First-principles data

elementary step CHCCHCHCHC* → CCHCHCHC* + CH* on the Ru/Si-terminated (110) surface of RuSi in the CsCl structure type
functional: rev-vdW-DF2
remark: not checked against measurements
reaction energy with each species adsorbed separately: 0.52 eV

monoclinic HfO2, Ta replacing Hf, total magnetization (μB): 1 for q = 0, 2 for q = -1
functional: HISS
remark: this method missed its lab check
E(0/1−) - E_VBM: 5.85 eV
E_CBM - E(0/1−): 0.73 eV

NH3(ads) → NH2(ads) + H(ads) on Mo(110) at a NH precoverage of 7.1 nm⁻², in-plane cell area 1.12 nm²
functional: rev-vdW-DF2
remark: the layer has a lower arrangement that the search missed; counts from the reactant's rearranged layer; the search may have missed a lower arrangement of the layer
N–H distance in the transition state, breaking bond: 1.33 Å
absolute value of the transition-state imaginary frequency, frozen slab: 1270 cm^-1
net charge on the adsorbate at the saddle point (Bader partitioning): -0.35 e
ZPVE correction to the forward barrier height: -0.18 eV

α-Al2O3 (0001) (hydroxylated, bridging OH: 15.3 nm⁻²), surface O atom (bonded to 2 H and 2 Al; donating 3 H bonds to O, donating an H bond to S; level with the adsorbate-free surface's top heavy atom) beside reacted MeSO3H (split into CH3O3S (with no bond to the surface) and H (on O)), adsorbed at an areal density of 0.73/nm²
functional: PBEsol ΔSCF on r2SCAN+rVV10 geometries
remark: its lab check passed, but had no case like this; other products may be lower
O 1s core-electron binding energy (CEBE) from the adsorbate-free substrate's vacuum level on a scale anchored to one measured line: 537.51 eV
ΔE_B(O 1s) relative to the substrate line: 3.16 eV

orthorhombic N2OSi2 (space group Cmc2_1), Zr replacing Si
functional: r2SCAN with HSE06 band edges
remark: less sure for a partly filled d or f shell; the host's gap may be too narrow
E(0/2−) - E_VBM: 5.47 eV
E_CBM - E(0/2−): 1.14 eV

β-Si3N4(0001) with 6.0 OH and 6.0 NH per nm², reaction O-H* + butanal → O-(butanal·H)*, 1.50 nm² cell
functional: rev-vdW-DF2//r2SCAN+rVV10
remark: r2SCAN+rVV10 missed its lab check on barriers; an unconfirmed saddle; the slab has a lower form
E_a from the adsorbed state: 0.71 eV
transition-state energy relative to the separated reactants: 0.02 eV

melt-quenched amorphous InGaZnO4 (quench rate 270 K/ps), O atom (bonded to 1 In, 2 Ga and 1 Zn at 1.82 to 2.21 Å), defect-free, melt-quenched sample 7
functional: r2SCAN with semicore states
remark: such values missed their lab check; a learned potential made the glass
¹⁷O quadrupole coupling C_Q (eQV_zz/h): 3.52 MHz

rock-salt TiC (space group Fm-3m), F on C's site
functional: RPBE
remark: not checked against measurements
elastic dipole P, with P_ij = P δ_ij (positive for expansion of the host): 5.9 eV

interstitial O at the coincidence interface of B20 CoSi(001) with two sheets of graphene, a single solute atom per 0.77 nm², 4:15 in-plane cell ratio, misoriented by 15°, graphene strained 0.8%/-3%
functional: r2SCAN+rVV10
remark: not checked against measurements; an idealized interface, with no sites tried inside the graphene; may not be fully relaxed; the host has moments that may be an artifact; the interface was relaxed in a higher electronic state
free-surface segregation energy from an interstitial site in bulk CoSi (negative if bound) (solute on the graphene fracture surface): 0.06 eV

gas-phase ion-pair formation e⁻ + Ru(EtCp)(CO) → Ru(CO)⁺ + EtCp⁻ + e⁻
functional: ωB97M-V//ωB97X-D3(BJ)
remark: not checked against measurements
thermochemical threshold at 0 K: 9.32 eV

the reaction CF3C(O)CC(CF3)O* → CF2C(O)CC(CF3)O* + F* on Al-terminated θ-CuAl2(001)
functional: harmonic transition-state theory on optB88-vdW//rev-vdW-DF2
remark: the same calculation in rev-vdW-DF2 missed its lab check on barriers
log10(k_f/s⁻¹) at 200 °C: 12.1
log10(k_f/s⁻¹) at 300 °C: 12.1
log10(k_f/s⁻¹) at 400 °C: 12.2
log10 of the reverse rate constant in s⁻¹ at 300 °C, per site at unit coverages: -3.8

adsorbate-free Si0.5Ge0.5(001)-(2×1) with its in-plane lattice constrained to that of Si (−2.0%), reaction AsH3(g) → AsH2* + H* (dissociative adsorption) at the two atoms of one dimer (bare Ge and bare Ge), A = 2.36 nm² per surface cell
functional: transition-state theory on r2SCAN+rVV10
remark: this method missed its lab check on barriers; one random arrangement of the alloy
log10 of the rate constant in s⁻¹ from the adsorbed state at 800 °C: 9.1
log10 of the rate constant in s⁻¹ from the adsorbed state at 1000 °C: 9.7

polar Pca2₁ Hf0.5Zr0.5O2 containing Sc on 6.25% of cation sites together with compensating O-site vacancies on 1.56% of O sites, (001) layer strained biaxially by -1%, random alloy modelled by a single Hf15Zr15Sc2O63 SQS, no domain walls, long axis as 1 and polarization direction as 3, fluorite taken as the nonpolar reference
functional: r2SCAN+rVV10
remark: not checked against measurements
elastic stiffness constant C11: 415 GPa
elastic stiffness constant C22: 401 GPa
elastic stiffness constant C33: 409 GPa
elastic stiffness constant C23: 141 GPa
elastic stiffness constant C13: 130 GPa
elastic stiffness constant C12: 177 GPa

gas-phase reaction ZrCp2Cl2 + H2O → ZrCpCl2(OH) + CpH
functional: transition-state theory on PBE0-D3(BJ)
remark: not checked against measurements; the barrier from the reactants' complex may be much higher
log10(k′/s⁻¹), with k′ the pseudo-first-order rate constant at 100 Pa co-reactant and 200 °C: -7.0
log10(k′/s⁻¹), with k′ the pseudo-first-order rate constant at 100 Pa co-reactant and 300 °C: -5.3
log10(k′/s⁻¹), with k′ the pseudo-first-order rate constant at 100 Pa co-reactant and 400 °C: -4.1

bond-switching model of amorphous SiO2 at normal density, one Ar atom, at the TS, bottleneck of one cell, ring = 7 Si + 7 O, d(bottleneck center–nearest atom) = 2.33 Å in the unperturbed host, guest–host d_min = 2.58 Å for Ar···O
functional: r2SCAN+rVV10
remark: the glass is a bond-switching model
argon partial charge from Bader analysis: -0.01 e
maximum host-atom displacement: 0.27 Å
strain energy of the glass network: 0.27 eV

Si(100)-(2×1) with one H on each dimer atom and adsorbed ZrCl4, non-dissociative adsorption, θ = 0.85 nm⁻²
functional: ωB97M-V//r2SCAN+rVV10
remark: not checked against measurements
adsorption energy (negative if bound): -0.59 eV

triclinic HfO4Zr (space group P-1), S replacing O, ordered alloy, 2i site coordinated by 1 Hf, 2 Zr and 1 O (mean distance 2.20 Å), elemental reservoirs
functional: hybrid DFT (HSE06)
remark: an unsure finite-size correction; not checked against measurements
formation energy at the VBM for charge state +6: -4.89 eV

Co at the Ru(0001)/bilayer graphene coincidence interface, a single solute atom per 0.82 nm², 13:16 in-plane cell ratio, misoriented by 13.9°, graphene strained -1%/-1%
functional: rev-vdW-DF2
remark: the same calculation in r2SCAN missed its lab check; an idealized interface, with no sites tried inside the graphene
W_sep(with solute) − W_sep(clean) per solute atom (Rice-Wang, solute on the graphene fracture surface): 4.27 eV

two-atom system of uncharged Sc and Br in free space, unrestricted formalism, lowest electronic state obtained
functional: scalar-relativistic r2SCAN
N_α − N_β at R = 0.25 Å: 0.00
N_α − N_β at R = 0.3 Å: 0.00
N_α − N_β at R = 0.35 Å: 0.00
N_α − N_β at R = 0.4 Å: 0.00
N_α − N_β at R = 0.45 Å: 0.00
N_α − N_β at R = 0.5 Å: 0.00

reaction Ru(cyclo[CCHCHCHCH])(Cp)* → Ru(Cp)* + cyclo[CCHCHCHCH]* on Ru(10-15)
functional: RPBE//rev-vdW-DF2
E_a from the adsorbed reactant: 0.49 eV

2H-Se2W (space group P6_3/mmc), Br replacing Se
functional: DD-RSH-CAM
remark: a further charge may be stable; this method missed its lab check
q_max (stable charge states): 1 e
lowest stable charge state q: 0.00 e

surface reaction MoO(OH)Cl2(ads) → MoO(OH)Cl(ads) + Cl(ads) on the Mo/N-terminated (001) plane of β-Mo2N
functional: rev-vdW-DF2
remark: this method missed its lab check
E_a from the adsorbed reactant: 0.55 eV

the reaction Rh(MeCp)(chd)* → Rh(MeCp)* + chd* on Rh(211), chd: 1,3-cyclohexadiene
functional: harmonic transition-state theory on rev-vdW-DF2
remark: this method missed its lab check on barriers; DFT didn't follow the whole path
log10(k_f/s⁻¹) at 200 °C: 12.0
log10(k_f/s⁻¹) at 300 °C: 12.1
log10(k_f/s⁻¹) at 400 °C: 12.2
log10 of the reverse rate constant in s⁻¹ at 300 °C, per site at unit coverages: -6.7
log10 of the reaction probability per incident gas molecule at 300 °C: 0.0

tetragonal HfO4Si (space group I4_1/amd), Cu diffusing interstitially, path: the lowest for long-range travel along one line, charge +2
functional: DFT (r2SCAN)
remark: the supercell may bias an open shell's anisotropy; not checked against measurements
slope of migration energy vs. tensile biaxial strain in the (001) plane: -27 meV/%
strain coefficient of the migration energy under uniaxial tension along [100]: -13 meV/%

gas-phase SiH3N(CH3)2···AlCl3 adduct formed prior to ligand exchange to SiH2ClN(CH3)2 and AlHCl2, spin multiplicity 1
functional: PW6B95-D3(BJ)//ωB97X-D3(BJ)
remark: not checked against measurements
enthalpy minus the summed enthalpies of the isolated reactants, all at 298 K: -154.5 kJ/mol

aqueous-phase deprotonation step [PbF2(H2O)] → [PbF2(OH)]⁻ + H⁺
functional: ωB97M-V/SMD//B3LYP-D4 with 12 explicit outer waters plus a DLPNO-CCSD(T) correction found without them
remark: the same calculation in ωB97M-V/SMD missed its lab check; the method's mean absolute error on like measurements is 1.9 log units
acid dissociation constant (pKa) at 25 °C: 8.4

3C-CSi (space group F-43m), Co replacing Si, most stable configuration of each charge state
functional: DFT (r2SCAN)
remark: not checked against measurements
E(1+/0) - E_VBM: 0.92 eV
pressure coefficient of the (+1/0) transition level relative to the valence band maximum: 7 meV/GPa
pressure coefficient of E_C − ε(+1/0): -10 meV/GPa

B-O5Ta2 (space group C2/c), C replacing O, Wyckoff position 8f, coordinated by 2 Ta at 1.92 Å on average
functional: DD-RSH-CAM
remark: this charge state isn't settled
nearest-neighbor C-Ta distance (charge state -2): 1.86 Å
off-center distance of the C dopant, charge state -2: 0.39 Å

Al-doped 180° (100) domain wall (Al on the Hf site) in the polar orthorhombic Pca2_1 phase of Hf0.5Zr0.5O2, tetragonal pattern unchanged across the wall, polar layers unshifted, cations ordered in alternating planes ⊥ c, charge q = -1, defect position (0, 0, 0) in nonpolar parent-cell coordinates, wall area 51 Å²/defect
functional: PBEsol on r2SCAN+rVV10 geometries
remark: not checked against measurements; the two domains differ here, though by symmetry they shouldn't; uncorrected for its images' field, which can attract the wall
defect energy offset between the two domains, magnitude: 0.030 eV

aqueous cleavage of the Si-O bond of Si(OH)3-OB(OH)3⁻ (a cluster model of borosilicate glass) by acid hydrolysis with H3O⁺, with 3 extra explicit water molecules and 1 M etchant, via an associative route
functional: B3LYP-D4/C-PCM
remark: this method missed its lab check
ΔG(lower → upper point) at T = 25 °C using the barrier-determining pair from ωB97M-V: 80.6 kJ/mol

Si_Hf in the TaN(001)/m-HfO2(001)/TaN(001) stack, 2.5 Å from the terminating plane of the electrode at interface 1, local bonding 1 N + 6 O, density per area 7.5×10¹³ cm⁻²
functional: DFT (r2SCAN)
remark: one site in one model; includes a wider rearrangement of the stack; only its sign was checked against measurements
shift of the metal/oxide barrier for electrons (positive toward higher effective work function): 0.06 eV

rhombohedral O6Pb2TiZr (space group R3m), Si replacing Pb, 3a site, CN = 9 (O), d_avg = 2.77 Å
functional: DFT (r2SCAN)
nearest-neighbor Si-O distance (charge state +2): 1.61 Å
off-center distance of the Si dopant, charge state +2: 1.15 Å
nearest-neighbor Si-O distance (charge state 0): 1.76 Å
off-center distance of the Si dopant, charge state 0: 0.76 Å